Formula	Symmetry	Functional	m*_cond (p = 10²¹ cm⁻³, T = 600 K) [mₑ]	p-type Seebeck coefficient S (CRTA, p = 10²¹ cm⁻³, T = 600 K) [uV/K]	Ratio of the maximum n-type power factor along the best axis to the worst-axis power factor at the same carrier concentration and 600 K	p-type PF_best/PF_worst at 600 K and the optimal doping for the best axis	Nv*K* (n-type, n = 10²¹ cm⁻³, T = 600 K)	Nv*K* at 600 K for a hole density of 10²¹ cm⁻³
CsNaTiO3	Cmcm	Boltzmann transport at a constant relaxation time (r2SCAN's bands fitted to HSE06's, with spin-orbit coupling)	2.36	177	90.7	59.7	0.8	2.1